Simulation summary

With harmonic transition-state theory on r2SCAN+rVV10//rev-vdW-DF2, we obtain for the reaction HCOO* → HCO* + O* on Pt(111) (remark: the same calculation in rev-vdW-DF2 missed its lab check on barriers) a log10 of the forward rate constant in s⁻¹ (200 °C) of -3.7, a log10 of the forward rate constant in s⁻¹ (300 °C) of -0.8, a log10 of the forward rate constant in s⁻¹ (400 °C) of 1.2 and a log10 of the backward rate constant in s⁻¹ (300 °C, per site at unit coverages) of 4.1.
Calculations on gaseous SiFClBr2 (name: dibromochlorofluorosilane) with G0W0@ωB97X-D3(BJ)//ωB97X-D3(BJ) yield a binding energy of occupied level 1 (counted from the highest, with levels of like energy grouped) of 11.3 eV, a binding energy of occupied level 2 (counted from the highest, with levels of like energy grouped) of 11.5 eV, a binding energy of occupied level 3 (counted from the highest, with levels of like energy grouped) of 11.8 eV, a binding energy of occupied level 4 (counted from the highest, with levels of like energy grouped) of 12.2 eV, a binding energy of occupied level 5 (counted from the highest, with levels of like energy grouped) of 12.7 eV and a binding energy of occupied level 6 (counted from the highest, with levels of like energy grouped) of 13.1 eV.
Calculations on the reaction As-Se + HCl → As-Cl + H-Se of one molecule with one As-Se bond in amorphous As2Se3 (at one 2.42 Å bond picked as typical, with the attacked As bonded to 3 Se, and the leaving Se to 2 As at an angle of 100° to the bond) with transition-state theory on r2SCAN+rVV10 (remark: not checked against measurements; a learned potential made the glass; a higher saddle may lie on the way; no tunnelling or back reaction) yield a log10 of the prefactor in s⁻¹ (including the zero-point term, 900 °C) of 12.8.
Calculations on the Ga_As–Liᵢ complex in zinc-blende gallium(III) arsenide (lowest-energy configuration for each charge state) with HSE06 hybrid DFT yield a lowest principal value of the elastic dipole (positive if it expands the crystal) (charge -1, Fermi level at the valence band top) of 4.6 eV, a middle principal value of the elastic dipole (positive if it expands the crystal) (charge -1, Fermi level at the valence band top) of 4.6 eV and a highest principal value of the elastic dipole (positive if it expands the crystal) (charge -1, Fermi level at the valence band top) of 6.4 eV.
Calculations on the N_O–S_O complex in monoclinic hafnium dioxide (charge 0, spin 1/2, on the O site with 4 Hf at a mean 2.20 Å and the O site with 3 Hf at a mean 2.08 Å, about C1 symmetry, nucleus: S with 5 Hf at 2.43 to 3.07 Å, 1 N at 2.49 Å and 3 O at 2.62 to 2.72 Å, part of the defect, 2.49 Å from the atom with the most spin) with DD-PBE0 on HSE06 geometries (remark: this charge is never the stable one; the isotropic part lacks core polarization) yield an isotropic ³³S hyperfine coupling a of 64.2 MHz and an axial ³³S hyperfine coupling b (A∥ = a + 2b) of 40.9 MHz.
With optB88-vdW//rev-vdW-DF2, we obtain for CH₃OH* → CH₃O* + H* on Rh(111) at a MeCp precoverage of 1.9 nm⁻² (cell cross-section 1.57 nm^2) (remark: the same calculation in rev-vdW-DF2 missed its lab check on clean surfaces' barriers; it binds differently on the clean surface; the clean surface's cell may differ in width) an energy of the transition state less that on the clean surface, both relative to the gas of -0.09 eV.
Calculations on the Ga_Hf–N_O complex in hafnium zirconate (Pc, monoclinic) (polar orthorhombic phase, Hf and Zr in alternate (001) planes, charge -1, spin 1/2, on the O site with 2 Hf and 1 Zr at a mean 2.11 Å, about C1 symmetry, nucleus: O with 2 Hf at 2.03 to 2.16 Å and 1 Zr at 2.16 Å, 2.68 Å from the atom with the most spin) with r2SCAN on HSE06 geometries (remark: this charge is never the stable one; in a test radical the isotropic part was over 25% off the all-electron value) yield an isotropic ¹⁷O hyperfine coupling a of -18.1 MHz and an axial ¹⁷O hyperfine coupling b (A∥ = a + 2b) of -8.43 MHz.
With RPBE, we obtain for diffusion of the interstitial H along the coincidence interface of Al3Sc(111) with N-terminated wurtzite AlN(000-1) (matched at 4:13 surface cells, rotated by 13.9°, AlN strained by 3.2% and 3.2%) (remark: the same calculation in r2SCAN missed its lab check; an idealized interface) a segregation energy from the same defect in bulk Al3Sc (negative if bound) of -0.92 eV.
Calculations on an O atom (bonded to 2 Ga and 1 Zn; 2.81 Å from the defect) at interstitial H (charge -1; as H on metal; nearest metals Zn at 1.6 Å, Zn at 1.8 Å, Ga at 3.1 Å, Ga at 3.2 Å and Zn at 3.3 Å) in amorphous Ga-Zn oxide (Ga:Zn = 1:1) with HSE06 on r2SCAN geometries (remark: such values missed their lab check; a learned potential made the glass; usually not the lowest form at this charge) yield a quadrupole coupling C_Q of ¹⁷O of 6.10 MHz.
Calculations on a neutral Y atom on Ga's site in clean GaN(000-1)-2×2 with Ga adatoms (1.05 nm² cell) with r2SCAN+rVV10 yield a Bader charge of the Y atom (in an adatom's place) of 1.97 e, a Bader charge of the Y atom (in the second atomic layer) of 2.10 e, a Bader charge of the Y atom (in the fourth atomic layer) of 2.00 e and a Bader charge of the Y atom (in the sixth atomic layer) of 2.00 e.
Calculations on Ni→Al substitution (Ni in place of Al) at the Σ3 (112)[11̄0] symmetric tilt GB in CsCl-structure RhAl (A = 0.87 nm² per solute) with r2SCAN meta-GGA (remark: not checked against measurements) yield a Rice-Wang change in the work of separation per solute atom (negative if embrittling) (solute left where the cleavage finds it) of 0.72 eV, a change in the work of separation per area (solute left where the cleavage finds it) of 0.13 J/m² and a free-surface segregation energy from a substitutional site in bulk RhAl (negative if bound) (solute left where the cleavage finds it) of 0.47 eV.
Calculations on C on N's site next to Ga on Al's site in wurtzite AlN (P63mc) (charge 0, spin 1/2, about C1 symmetry, nucleus: Al with 3 N at 1.87 to 1.89 Å and 1 C at 2.04 Å, 2.04 Å from the atom with the most spin) with DD-PBE0 on HSE06 geometries yield a quadrupole coupling eQVzz/h of ²⁷Al of 10.4 MHz and a net spin on the atom (in its Voronoi cell) of 0.088 electrons.
With r2SCAN meta-GGA, we obtain for a Ga atom (bonded to 4 O; 2.54 Å from the defect) at interstitial H (charge -1; as a hydroxyl; nearest metals Ga at 2.4 Å, Ga at 2.4 Å, Ga at 2.5 Å, Ga at 3.0 Å and Ga at 3.2 Å) in amorphous Ga₂O₃ (a-Ga₂O₃) (remark: not checked against measurements; a learned potential made the glass; metals trap two of the electrons; without the cell's charged background, about 0.2 eV higher per unit of positive charge; with the core hole its sign may differ) an initial-state Ga 1s binding-energy shift (relative to its element's mean in the defect-free film) of 0.38 eV and an initial-state Ga 1s binding-energy shift (relative to the same atom without the defect) of 0.33 eV.
With r2SCAN molecular dynamics, we obtain for the recoil ejection of ZnF from the surface of initially bare amorphous InGaZnO₄, with O replaced by 2 F at 7.7 per nm² (kick along the outward normal to the group ZnF as a whole with ligands that it shared with its neighbours, which has 1 Zn-O, 3 Zn-F and 1 F-Ga bonds to the surface and whose Zn lies 1.01 Å below the highest atom, 1.16 nm² cell at 0 K) (remark: not checked against measurements; may be off, as the trajectory didn't conserve energy well; it passes close to another atom; a learned potential made the glass; the threshold for a recoil of one of its atoms alone could be quite different) a threshold recoil energy (at which the Zn leaves as ZnF2) of 6.90 eV.
Calculations on SiClI₂* → SiClI* + I* on the Mo/Si-terminated (110) surface of tetragonal MoSi₂ with r2SCAN+rVV10//rev-vdW-DF2 (remark: not checked against measurements) yield a reaction energy (each species adsorbed separately) of -0.03 eV.
Calculations on Ce_Zn in wurtzite zinc(II) oxide (P6₃mc, hexagonal) (direction-averaged, q = +2, n_def = 1e20 cm⁻³, carrier-phonon scattering not included) with PBEsol (partly with r2SCAN force constants) + T-matrix and Boltzmann transport (remark: the same calculation in r2SCAN missed its lab check on dopants that give free carriers; the defect's scattering is probably a little low) yield a lattice thermal conductivity at 300 K (with only the defect's force-constant change) of 24.8 W/(m K).